DFT results

Within ωB97M-V/SMD//B3LYP-D4 with no outer waters, the aqueous conversion of [In(C6H12NO4)(H2O)3]²⁺ (capped octahedral, singlet, ligand bound by 2 alcohol OH, 1 amine N and 1 carboxyl O, protonated at coordinated alcohol O ×2) to [In(C6H12NO4)(H2O)4]²⁺ (capped trigonal prismatic, singlet, ligand bound by 1 alcohol OH, 1 amine N and 1 carboxyl O, protonated at alcohol O and coordinated alcohol O) (balanced by liquid water; ligand, in any protonation state: bicinate) (remark: not checked against measurements) is found to have a ΔG° at 25 °C of 34.2 kJ mol⁻¹.
Within RPBE//rev-vdW-DF2, CHNH(a) → CNH(a) + H(a) on the Si-terminated (111) face of CoSi2 (remark: not checked against measurements) is found to have an energy of reaction with all species adsorbed separately of 0.32 eV.
Within transition-state theory on rev-vdW-DF2//r2SCAN+rVV10 (no better than guessing on published processes), the initial uptake of MoCl5 after the inhibitor pyridine (100 Pa; a layer with a one-molecule gap in each cell wherever it stays) on bare Mo(110) versus hydroxylated monoclinic ZrO2(-111), with 4.5 bridging OH per nm² (precursor pressure of 10 Pa) (remark: this method missed its lab check on sticking probabilities; first steps on ideal surfaces, not a film's selectivity; the limits are for a further step that takes 1 s or no time; this approach missed its lab check on selectivity; uptake on Mo(110) may be too high; uptake on ZrO2 may be too high) is found to have a lower limit of log10 r_uptake(Mo(110)) − log10 r_uptake(ZrO2) at 550 °C of -3.0 and an upper bound for the uptake rate on Mo(110) relative to that on ZrO2, as log10, at 550 °C of 0.0.
Within DFT (PBEsol), the close-packed ledge of type A, with a fourfold microfacet, on (111)-oriented surfaces of aluminum (Fm-3m) (unreconstructed monatomic step, vicinal (223) surface, terrace width 11.5 Å, Al atom with coordination number 10 (cutoff 3.41 Å)) is found to have a z − z_bulk (z along the outward normal of the vicinal surface) of 0.16 Å and an average bond length change relative to bulk of 0.9 %.
gas-phase TaF2⁺ production via e⁻ + TaF2(NH2) → TaF2⁺ + NH2 + 2e⁻ was studied in PBE0-D3(BJ)//ωB97X-D3(BJ) (remark: not checked against measurements), where its thermochemical reaction threshold ΔE(0 K) equals 12.42 eV.
Within harmonic transition-state theory on rev-vdW-DF2, *BCl2 → *BCl + *Cl over Co(0001) (remark: this method missed its lab check on barriers; the saddle has no imaginary mode on a rigid slab; the saddle is mainly another motion than the bond's breaking) is found to have a log10 of the rate constant of the forward reaction in s⁻¹ at 200 °C of 12.1, a log10 of the rate constant of the forward reaction in s⁻¹ at 300 °C of 12.2, a log10 of the rate constant of the forward reaction in s⁻¹ at 400 °C of 12.2 and a log10 of the reverse rate constant in s⁻¹ at 300 °C, per site at unit coverages of 4.0.
[In(C3H7NO2)(OH)(H2O)4]²⁺ in aqueous solution (octahedral, singlet, ligand bound by 1 carboxyl O, protonated at amine N; ligand, in any protonation state: β-alaninate) was studied in ωB97M-V/SMD//B3LYP-D4 with no outer waters, where its HOMO level equals -10.616 eV, its LUMO level (possibly a diffuse orbital) equals 0.047 eV, its gas-to-solution transfer energy (continuum solvent model) equals -888.3 kJ mol⁻¹ and its μ about the COM equals 12.13 D.
An In atom (bonded to 5 O; to 6 O without the defect; 2.44 Å from the defect) at an O vacancy (charge +2; the missing O was bonded to 3 In and 1 Zn; nearest metals In at 2.4 Å, In at 2.4 Å, In at 2.5 Å, Zn at 2.5 Å and Zn at 3.2 Å) in amorphous mixed oxide of indium, gallium and zinc in the atomic proportions 4:1:1 was studied in r2SCAN meta-GGA (remark: not checked against measurements; a learned potential made the glass; without the cell's charged background, about 0.2 eV higher per unit of positive charge; with the core hole its sign may differ), where its initial-state ΔBE(In 1s) vs. the In mean in the defect-free film equals 0.17 eV and its initial-state indium 1s core-electron binding energy minus that of the same atom without the defect equals 0.34 eV.
Within r2SCAN+rVV10, GeH4 on the monoclinic HfO2(-111) facet, hydroxylated with 2.3 terminal and 2.3 bridging OH per nm² and carrying 2.3 H2O per nm² (molecular adsorption, coverage 0.76 nm⁻²) is found to have a min. d(H–Hf), adsorbate H to surface Hf of 2.46 Å and a maximum change in Ge–H bond length upon adsorption of 0.021 Å.
Within DFT (PBEsol), the band of the skeletal bend at N bonded to two C and Hf (mixed with the rock of CH3 bonded to C; antisymmetric Hf-N stretch of N bonded to two C and Hf; one mode per cell) at the reacting site after the step N-H* + Hf(NEtMe)4 → N-Hf(NEtMe)3* + HNEtMe on saturated AlN(10-10) with one Al–NH2 bond per topmost Al and one N–H bond per topmost N (cell covering 0.9 square nanometres) (remark: not checked against measurements; the product may have lower forms; rough, from few k-points) is found to have an IR intensity per cell summed over both in-plane directions of 42 km/mol.
Tetrakis(dimethylamido)hafnium adsorbed on a full inhibitor layer of methanethiol (bound by MeSH → CH3S* + ½ H2; 6.3 per nm²) on bare ruthenium(0001) (cell footprint 1.57 nm²) was studied in r2SCAN+rVV10 (remark: not checked against measurements), where its ΔE_ads for the molecularly adsorbed state (negative = stable) equals -0.73 eV.
the aqueous cleavage of the Si-N bond of SiH2(NH2)-NHSiH3 (a cluster model of hydrogen-rich nitride or polysilazane) by F⁻ (microsolvated by 3 extra waters, 1 mol/L etchant, associative route) was studied in DLPNO-CCSD(T)/CBS//B3LYP-D4 plus ωB97M-V/SMD solvation (remark: this method missed its lab check), where its relative Gibbs energy of intermediate 3 (adduct, 25 °C, separated reactants = 0) equals 35.3 kJ mol⁻¹, its Gibbs free energy of the fourth transition state (H transfer) relative to the separated reactants at 25 °C equals 58.1 kJ mol⁻¹, its ΔG(separated reactants → adduct Int4) at 25 °C equals 49.6 kJ mol⁻¹, its free-energy difference at 25 °C (fifth transition state, with Si–N cleavage, minus separated reactants) equals 51.8 kJ mol⁻¹ and its Gibbs free energy of the product complex relative to the separated reactants at 25 °C equals 1.0 kJ mol⁻¹.